At the r2SCAN+rVV10 level, In2Se2S (space group C2/m) shows an In 5s orbital occupancy per atom of 1.0, a barycentre of the filled part of the In 5s band referenced to the valence band edge E_v of -5.61 eV, an In 5p orbital occupancy per atom of 1.5, a Se 4p orbital occupancy per atom of 4.5, a barycentre of the filled part of the Se 4p band referenced to the valence band edge E_v of -1.83 eV and a S 3p orbital occupancy per atom of 4.7.

According to r2SCAN, trigonal potassium lithium sulfate has a K 3p orbital occupancy per atom of 6.0, a barycentre of the filled part of the K 3p band referenced to the valence band edge E_v of -11.08 eV, a S 3p orbital occupancy per atom of 1.2, a barycentre of the filled part of the S 3p band referenced to the valence band edge E_v of -5.93 eV, an O 2p orbital occupancy per atom of 5.0 and a barycentre of the filled part of the O 2p band referenced to the valence band edge E_v of -2.57 eV.

At the r2SCAN level, TiVRhGa (space group No. 216) shows a Ga 4s orbital occupancy per atom of 1.2, a barycentre of the filled part of the Ga 4s band referenced to the valence band edge E_v of -7.82 eV, a Ga 4p orbital occupancy per atom of 2.6 and a barycentre of the filled part of the Ga 4p band referenced to the valence band edge E_v of -3.60 eV.

At the r2SCAN level, IrP3O9 (space group No. 2) shows an Ir 5d orbital occupancy per atom of 7.1, a barycentre of the filled part of the Ir 5d band referenced to the valence band edge E_v of -2.00 eV, a P 3p orbital occupancy per atom of 1.0, a barycentre of the filled part of the P 3p band referenced to the valence band edge E_v of -7.70 eV, an O 2p orbital occupancy per atom of 4.8 and a barycentre of the filled part of the O 2p band referenced to the valence band edge E_v of -5.39 eV.

According to r2SCAN+rVV10, ZnSb4(NH3)6S7 (space group No. 2) has a Zn 3d orbital occupancy per atom of 10, a barycentre of the filled part of the Zn 3d band referenced to the valence band edge E_v of -4.52 eV, a Sb 5s orbital occupancy per atom of 1.8, a barycentre of the filled part of the Sb 5s band referenced to the valence band edge E_v of -8.16 eV, a Sb 5p orbital occupancy per atom of 2.2 and a barycentre of the filled part of the Sb 5p band referenced to the valence band edge E_v of -3.11 eV.

According to r2SCAN, LaNiAgSi2 (space group No. 129) has an Ag 4d orbital occupancy per atom of 9.7, a barycentre of the filled part of the Ag 4d band referenced to the Fermi energy of -5.24 eV, a Si 3p orbital occupancy per atom of 3.0 and a barycentre of the filled part of the Si 3p band referenced to the Fermi energy of -3.01 eV.

According to r2SCAN, Hf2Rh3In (space group No. 123) has a Hf 5d orbital occupancy per atom of 2.8, a barycentre of the filled part of the Hf 5d band referenced to the Fermi energy of -3.42 eV, a Rh 4d orbital occupancy per atom of 8.3, a barycentre of the filled part of the Rh 4d band referenced to the Fermi energy of -3.21 eV, an In 5s orbital occupancy per atom of 1.1 and a barycentre of the filled part of the In 5s band referenced to the Fermi energy of -6.92 eV.

According to r2SCAN, ZrCu4Zn5 (space group P4/mmm) has a Zr 4d orbital occupancy per atom of 3.6, a barycentre of the filled part of the Zr 4d band referenced to the Fermi energy of -1.65 eV, a Cu 3d orbital occupancy per atom of 9.8, a barycentre of the filled part of the Cu 3d band referenced to the Fermi energy of -3.36 eV, a Zn 3d orbital occupancy per atom of 10 and a barycentre of the filled part of the Zn 3d band referenced to the Fermi energy of -7.59 eV.